At the DFT-HSE06 level, BaSr3Bi2O (I4mm) shows a min[E_CB2(k) − E_CB1(k)] for k near the CBM (HSE06, up to 5 eV) of 0.62 eV.
According to DFT-HSE06, orthorhombic perovskite BiInO₃ (Pna2₁, orthorhombic) has a min[E_CB2(k) − E_CB1(k)] for k near the CBM (HSE06, up to 5 eV) of 0.00 eV.
According to DFT-HSE06, Ti₂SnO₆ (P-31m, trigonal) has a min[E_CB2(k) − E_CB1(k)] for k near the CBM (HSE06, up to 5 eV) of 1.14 eV.
At the DFT-HSE06 level, AlSnO(BO3) (Pnma) shows a min[E_CB2(k) − E_CB1(k)] for k near the CBM (HSE06, up to 5 eV) of 0.00 eV.
At the DFT-HSE06 level, AgPtO₂ (P2/m, monoclinic) shows a min[E_CB2(k) − E_CB1(k)] for k near the CBM (HSE06, up to 5 eV) of 1.44 eV.
At the DFT-HSE06 level, MgBe₂S₃ (Cc, monoclinic) (carriers: electrons) shows a min[E_CB2(k) − E_CB1(k)] for k near the CBM (HSE06, up to 5 eV) of 1.94 eV.
According to DFT-HSE06, PrTiSbO₆ (P312, trigonal) (remark: without spin-orbit coupling) has a min[E_CB2(k) − E_CB1(k)] for k near the CBM (HSE06, up to 5 eV) of 0.76 eV.
At the DFT-HSE06 level, Ca₃Ga₄O₉ (Cmm2, orthorhombic) shows a min[E_CB2(k) − E_CB1(k)] for k near the CBM (HSE06, up to 5 eV) of 1.53 eV.